First-principles data

TaOsP (space group P6̄2m)
functional: TM
density of states within about 0.2 eV of the Fermi energy: 0.772 states/eV per atom

In₂Bi₂Se₅ (space group P3̄m1)
functional: rVV10
remark: without LO-TO splitting
highest phonon wavenumber at q = 0 (without LO–TO splitting): 160 cm⁻¹

Sr₂RuAlO₆ (space group Fm3̄m)
functional: LDA (VWN)
remark: not the ground state
density of states within about 0.2 eV of the Fermi energy: 0.499 states/eV per atom
spin polarization around the Fermi energy: -2.75 %
largest local magnetic moment (spin contribution): 0.887 Bohr magnetons

Cu₂ZnBr₄ (space group P4̄2m), at 1.5 GPa
functional: HISS
average volume per atom: 25 A^3/atom

stannite Cu₂HgSiTe₄, +0.8% uniaxial strain along [100]
functional: GW (G0W0@r2SCAN)
calculated band-gap energy: 0.5 eV

Co₅Pd (space group P3̄m1), at 15 GPa
functional: LAK
total magnetic moment per atom: 1.6 μB/atom

Sc₃Sb₂Se (space group Immm), -3.6% uniaxial strain along [100], other dimensions held
functional: PBEsol
calculated band-gap energy: 0.0 eV

Pd₂InF₈ (space group C2/m)
functional: PBEsol+SOC
calculated band-gap energy: 0.0 eV